| crystal | case | functional | remark | result |
|---|---|---|---|---|
| perovskite BaTiO3 with 1 Al for Ti and 1 F for O in 8 formula units | lowest arrangement found, stress-free, space group Cm, pseudocubic axes a ≤ b ≤ c | r2SCAN+rVV10 | not checked against measurements | length of lattice vector a 3.958 Å; b-axis lattice constant 3.958 Å; lattice parameter c 4.058 Å; formula unit volume V_fu 63.58 Å^3; mean interoctahedral B–X–B bond angle 174.2 °; largest departure of a unit-cell angle from 90° 0.1 ° |
| O-substituted wurtzite AlN (anion-site fraction 6.25%) with compensating cation vacancies (cation-site fraction 2.08%) | film orientation: (0001), biaxial strain: -3%, cell: Al47N45O3 | GGA-PBEsol | not checked against measurements | unit-cell dimension a 3.021 Å; lattice constant c 5.058 Å |